The (100) surface of SmPt2Ge2 (space group P4/nmm) (4.3 Å film) was studied in PBEsol, where its density of states within about 0.2 eV of the Fermi energy equals 2.554 states/eV per atom, its spin polarization near the Fermi level equals 75.21 % and its highest spin moment of any atom equals 5.603 Bohr magnetons.

The (100) facet of YRh₂Zn₂ (space group P4/mbm) (10.8 Å slab) was studied in HSE12 (remark: doubtful: it includes the strain energy of another functional's geometry), where its surface energy σ equals 1.82 J m-2.

Within PBEsol, a Hᵢ[0] center in VWIr₂ (space group P4/mmm) (32-atom supercell, elemental reference states) is found to have an E_f of -0.03 eV.

Within HSE06, an Al_Zn center in Sr₂Zn₂Sb₂O (space group P6₃/mmc) (site fraction 1/12) is found to have a calculated energy separation between the highest filled and lowest empty states of 0.000 eV.

The (010) facet of Ru₅Rh (space group Cm) (6.7 Å slab) was studied in r2SCAN, where its surface energy σ equals 3.46 J m-2.

Within r2SCAN, the (100) facet of TiNi₃Al₄ (space group I4/mmm) (9.7 Å slab) is found to have a surface energy σ of 1.86 J m-2.

Within TM, the (112̄0) facet of HfTe (space group P6̄m2) (11.1 Å slab) (remark: doubtful: it includes the strain energy of another functional's geometry) is found to have a surface energy σ of 1.36 J m-2.

silver tantalate (AgTaO₃) (space group R3̄c) was studied in HSE06@PBE, where its calculated largest spacing between adjacent energy levels near the Fermi level equals 3.859 eV and its calculated energy separation between the highest filled and lowest empty states equals 3.859 eV.

The (100) facet of Cu₅Ge (space group C2/m) (7.6 Å slab) was studied in HSE06, where its calculated bandgap equals 0.00 eV.

Within PBEsol, Re substituting for Co in Co2AlSi2 (space group P-3m1) (1 in 12) is found to have a density of states within about 0.4 eV of the Fermi energy of 0.406 states/eV per atom.

Within HSE06, Hf substituting for Y in YAG (Y3Al5O12) (space group Ia-3d) (1 in 12) is found to have an a-axis lattice constant of 11.97 Å, a ⟨d_NN⟩ (dopant site, 8-fold coordination) of 2.314 Å and a volume change per atom of -0.524 %.

A thin film exposing the (110) face of PdNi₄ (thickness ≈ 8 Å, indexed as {210} in the underlying cubic cell, Co substituted for the outermost Ni) was studied in HSEsol, where its WF equals 4.23 eV.

Within rVV10, Hf₄TaSe₁₀ (space group P1̄) is found to have a density of states within about 0.4 eV of the Fermi energy of 0.291 states/eV per atom.

Within PBEsol, SrCa3Cu2Sb2 (space group P-4m2) is found to have an E_f of -0.53 eV per atom.

Within vdW-DF, a thin film exposing the (110) face of MgPd₂Cu (thickness ≈ 11 Å, Mn substituted for the outermost Cu) is found to have a net magnetization of 0.45 μB per atom.

Within HSE06, the (100) facet of Ni₄GeSi (space group Pmn2₁) (5.6 Å slab) is found to have a WF of 4.95 eV.

The (101̄0) facet of ZrTiGe (space group P6̄2m) (18.3 Å slab) was studied in PET-MAD-S 1.6 (machine-learned potential), where its surface energy σ equals 2.15 J m-2.

A neutral Ga vacancy (site 2 of 3) in InGa2As3 (space group Pmm2) (24-atom cell, from the pure elements) was studied in r2SCAN (remark: doubtful), where its E_f equals 3.51 eV.

A V_Se[0] center (site 6 of 6) in a sheet of ScBiSb₂Se₆ (periodic cell with 20 atoms) was studied in mTASK (remark: doubtful), where its IP equals 4.92 eV.

Within HSE06, a V_Pd[0] center in Ti₂MoPd (space group Fm3̄m) (32-atom supercell, elemental reference states) (remark: doubtful: it includes the strain energy of another functional's geometry) is found to have an E_f of 4.00 eV.

The (110) facet of Ca₃Ir₂B (space group C2/c) (12.2 Å slab) was studied in HSE06, where its density of states within about 0.2 eV of the Fermi energy equals 0.300 states/eV per atom.

Within r2SCAN, the (100) facet of Zr₈Cu (space group I4/mmm) (9.5 Å slab) is found to have a surface energy σ of 1.81 J m-2.

A Zn_Cu center in Cu₂SnTe₃ (space group Cm) (site fraction 1/10) was studied in PBEsol, where its substitution energy E_sub equals -0.16 eV.

Y7RuO12 (space group P1) (close pair) was studied in r2SCAN-L, where its net spin magnetic moment per cell equals 2 Bohr magnetons and its highest spin moment of any atom equals 0.813 Bohr magnetons.

Within OFR2, Ag₂AuVS₄ (space group I4̄2m) is found to have a calculated bandgap of 0.00 eV.

In₂Ga₂BAs₅ (space group R3m) was studied in HSE06 (remark: doubtful: it includes the strain energy of another functional's geometry), where its E_f equals -0.14 eV per atom.

Within PBEsol, the (10-10) surface of Pt2In3 (space group P-3m1) (3.9 Å film) is found to have a WF of 4.40 eV.

Within r2SCAN, Cu₄PdO₈ (space group F4̄3m) is found to have an E_f of -0.34 eV per atom.

CuRhGe (space group P6̄2m) was studied in r2SCAN, where its a-axis lattice constant equals 6.584 Å.

Ir₂Ni₅Ga (space group Fmmm) was studied in HSE06, where its density of states within about 0.2 eV of the Fermi energy equals 0.737 states/eV per atom.

Within HSE06, the (112̄0) facet of Ti₄AuC₂As (space group P6̄m2) (4.6 Å slab) (remark: doubtful: it includes the strain energy of another functional's geometry) is found to have a surface energy σ of 2.18 J m-2.

Sc substituting for Y in YAu4Zn3 (space group R-3m) (1 in 4) was studied in HSE06, where its substitution energy E_sub equals 0.56 eV.